compound & space group & method & average Ta-site bond length (4 nearest neighbors) [Å] \\
\hline
TaPtS$_{2}$Te$_{2}$ & P2/m, monoclinic & rev-vdW-DF2 & 2.467 \\